Simulation summary

## Ge3Cl8 (F-43c), external pressure of 6 GPa
PBEsol+D3(BJ) results
remark: doubtful
hole effective mass m_h* harmonically averaged over directions: 5.822 m_0

## BaLaNO (Pca21)
AM05 results
hole effective mass m_h* harmonically averaged over directions: 1.620 m_0

## inverse perovskite Sr3GeO (Pnma), -0.75% biaxial strain parallel to (001)
DFT (r2SCAN) results
hole effective mass m_h* harmonically averaged over directions: 0.183 m_0
energy difference ΔE with respect to the unstrained lattice: 0.989 meV per atom
direction-averaged in-plane stress σ_ip (positive for tension): -0.730 GPa

## C5H13Cl3N2Zn (P21), at 4 GPa
rVV10 results
hole effective mass m_h* harmonically averaged over directions: 2.640 m_0

## S (C2/c), -1.5% biaxial strain in the (100) plane
rev-vdW-DF2 results
hole effective mass m_h* harmonically averaged over directions: 2.051 m_0
energy difference ΔE with respect to the unstrained lattice: 0.651 meV per atom
direction-averaged in-plane stress σ_ip (positive for tension): -0.232 GPa

## SrO2 (I4/mmm)
DFT-PBEsol results
remark: doubtful
hole effective mass m_h* harmonically averaged over directions: 2.348 m_0

## Zn3P2O8 (P-1), -2.25% strain applied along the [010] axis
r2SCAN+D4 results
hole effective mass m_h* harmonically averaged over directions: 1.699 m_0
energy difference ΔE with respect to the unstrained lattice: 1.316 meV per atom
σ_uniaxial (tensile > 0): -1.673 GPa

## Ag2MnF6 (C2/m)
hybrid DFT (HSE06) results
remark: doubtful
hole effective mass m_h* harmonically averaged over directions: 5.959 m_0

## GeNH6F (R3m)
r2SCAN+D3(BJ) results
remark: doubtful
hole effective mass m_h* harmonically averaged over directions: 2.150 m_0

## BeCdSnO4 (I-4)
DFT (r2SCAN) results
remark: doubtful
hole effective mass m_h* harmonically averaged over directions: 2.146 m_0

## hafnium trisulphide (P21/m), +1.5% strain applied along the [100] axis
GLLB-SC results
hole effective mass m_h* harmonically averaged over directions: 0.899 m_0

## Zn5S3Se2 (R3m), -2.25% uniaxial strain along [0001], other dimensions held
mBJ results
hole effective mass m_h* harmonically averaged over directions: 0.568 m_0

## C4H11NO2 (P21/c), external pressure of 1.5 GPa
r2SCAN+D3(BJ) results
remark: doubtful: two programs disagree under rVV10
hole effective mass m_h* harmonically averaged over directions: 1.403 m_0

## C18H10Cl2O2S2 (P-1), -1.2% strain applied along the [100] axis
HSE06+D3(BJ) results
remark: doubtful
hole effective mass m_h* harmonically averaged over directions: 7.494 m_0

## CsCrTe2 (R3m)
DFT (LDA) results
hole effective mass m_h* harmonically averaged over directions: 0.257 m_0
maximum local spin moment: 2.797 μ_B
MAE (positive for easy axis): 0.066 meV per atom
magnetocrystalline anisotropy energy density (positive for an easy axis): 0.356 MJ/m³
orbital magnetic moment of the most magnetic element: 0.049 μ_B

## HfWO5 (C2/m), +0.5% uniaxial strain along [001]
DFT-PBEsol results
hole effective mass m_h* harmonically averaged over directions: 2.174 m_0
energy difference ΔE with respect to the unstrained lattice: 0.135 meV per atom
σ_uniaxial (tensile > 0): 0.697 GPa

## titanium orthosilicate (Cmmm)
LDA (VWN) results
hole effective mass m_h* harmonically averaged over directions: 1.800 m_0

## Ga2ScAlO6 (C2/m)
SCAN results
hole effective mass m_h* harmonically averaged over directions: 1.178 m_0

## Li4HF3 (Pm-3m), +0.75% strain applied along the [111] axis
rSCAN results
hole effective mass m_h* harmonically averaged over directions: 2.154 m_0

## RbTlAu2I4 (I222)
DFT (LDA) results
hole effective mass m_h* harmonically averaged over directions: 2.706 m_0

## SrHOF (P63mc)
DFT (LDA) results
remark: doubtful: it relaxed to a cell whose proportions differ from the given one's by over 8%
hole effective mass m_h* harmonically averaged over directions: 4.632 m_0

## thoreaulite (Ta2SnO6), external pressure of 20 GPa
DFT-PBEsol results
hole effective mass m_h* harmonically averaged over directions: 0.616 m_0

## 3R-MoSe2 (R3m), -2% uniaxial strain along [0001]
r2SCAN+D3(BJ) results
hole effective mass m_h* harmonically averaged over directions: 0.809 m_0
energy difference ΔE with respect to the unstrained lattice: 1.535 meV per atom
σ_uniaxial (tensile > 0): -1.080 GPa
expt.: MoSe2 (phase not stated): hole mass = 0.67 m_e (monolayer, spin-resolved, lighter of two spin-split valence bands)

## In2Al6P5As3 (P3m1)
DFT-PBEsol results
hole effective mass m_h* harmonically averaged over directions: 0.293 m_0

## Cs2CeI6 (Fm-3m)
DFT-PBEsol results
remark: doubtful
hole effective mass m_h* harmonically averaged over directions: 0.875 m_0

## C10H7I2NO3S (P-1)
TASK results
remark: doubtful
hole effective mass m_h* harmonically averaged over directions: 5.211 m_0

## Sc2NbSbO8 (Cmmm)
DFT (r2SCAN) results
hole effective mass m_h* harmonically averaged over directions: 1.902 m_0
Hill shear modulus: 98.08 GPa
isotropic Young's modulus in the Voigt–Reuss–Hill (VRH) scheme: 252.8 GPa
VRH Poisson's ratio: 0.289
aggregate compressional wave velocity V_P: 8.107 km/s

## beta-cristobalite silicon(IV) oxide (I-42d), +4.5% shear, axes [100] and [001]
SG4 results
remark: doubtful
hole effective mass m_h* harmonically averaged over directions: 2.256 m_0

## YGeNO2 (Imma)
r2SCAN+rVV10 results
hole effective mass m_h* harmonically averaged over directions: 0.755 m_0

## Tl2LiAlH6 (Fm-3m)
DFT (r2SCAN) results
hole effective mass m_h* harmonically averaged over directions: 0.434 m_0
optical transition energy (median): 5.255 eV

## LaAuS2 (Pc)
optPBE-vdW results
hole effective mass m_h* harmonically averaged over directions: 0.961 m_0

## C16H30Si2 (P-1), at 1 GPa
TASK results
hole effective mass m_h* harmonically averaged over directions: 2.517 m_0